DFT results

formula & symmetry & system & method & remark & net moment [μB/atom] & experiment \\
\hline
B20 MnSi & P213 & - & revTPSS & - & 0.50 & saturation moment per atom = 0.2 μB (below Curie temperature) \\
CuZn5O6 & P3m1 & - & DFT (PBE) & doubtful & 0.05 & - \\
FeCo & Pm-3m & on the lattice of TiCo & DFT (PBE) & - & 2.35 & unstrained FeCo (Pm-3m): saturation moment per atom = 2.42 μB (ordered alloy) \\
Nb5V2Ni6 & R-3m & - & DFT (PBE) & - & 0.00 & - \\
tetrairon nitride & Pm-3m & -0.5% uniaxial strain along [001] & rSCAN & - & 2.16 & unstrained Fe4N (cubic, Pm-3m): saturation moment per atom = 1.78 μB (low temperature) \\
VTaSe4 & P-6m2 & -3% biaxial strain in the (0001) plane & DFT (LDA) & - & 0.08 & - \\
SrMn2As2 & P-3m1 & +2% biaxial strain in the (0001) plane & DFT (LDA) & not the ground state & 0.91 & - \\
GdSBr & P2_1/c & - & PBE+U & - & 0.00 & - \\
Cs3MnFe2F9 & P6_3/mmc & - & PBE+U & - & 0.00 & - \\
SrLuFe4O7 & Cc & - & DFT (r2SCAN) & - & 0.08 & - \\
tetragonal perovskite PbVO3 & - & - & DFT (PBEsol) & - & 0.00 & - \\
VSnS4 & P-3m1 & +1% uniaxial strain along [1-100] & PBE+D3(BJ) & - & 0.17 & - \\
SrV2Nb2O9 & Aea2 & - & DFT (r2SCAN) & - & 0.00 & - \\
Co5Cu & P-62m & +2.4% uniaxial strain along [1-100] & WC & - & 1.33 & - \\
Mn2Fe2CoNi3 & P4mm & - & DFT (PBEsol) & doubtful & 1.01 & - \\
nickel titanium & Pm-3m & on the lattice of TiPt & PW91 & - & 0.00 & - \\
MnCoVO4 & C2/m & - & DFT (r2SCAN) & - & 0.29 & - \\
Zn3Fe4O6F6 & I-42m & - & PBE+U & - & 0.00 & - \\
yttrium chromate(V) & I4_1/a & - & PW91 & - & 0.17 & - \\
InCoAu2Sn2 & Immm & - & DFT (r2SCAN) & doubtful: it relaxed to a cell whose proportions differ from the given one's by over 8% & 0.23 & - \\
LaVSe4 & P2/m & - & PBE+D3(BJ) & - & 0.26 & - \\
Ni4W3MoO16 & C2 & - & PBE+U & - & 0.00 & - \\
NiMo & P-6m2 & on the lattice of NiFe & r2SCAN+rVV10 & - & 0.00 & - \\
Ca8Mn3Rh2 & P4mm & - & DFT (PBE) & - & 0.00 & - \\